DFT results

Sb_5 on single-layer MoS₂, most stable horizontal arrangement; r²SCAN+rVV10; shortest Sb-Sb distance within the cluster 2.67 Å; shortest distance to a surface S atom 3.48 Å; net Bader charge on the cluster 0.20 e; net Hirshfeld spin moment on the cluster 0.8 μB; adhesion energy against the free cluster frozen in this shape (positive if bound) 0.92 eV
Sb_3 on α-cristobalite SiO₂(101) with 4.9 F/nm², energetically preferred 3D or upright adsorption geometry; r²SCAN+rVV10; shortest Sb-Sb distance within the cluster 2.69 Å; shortest distance to a surface F atom 3.66 Å; net Bader charge on the cluster 0.07 e; net Hirshfeld spin moment on the cluster 0.9 μB; adhesion energy against the free cluster frozen in this shape (positive if bound) 0.35 eV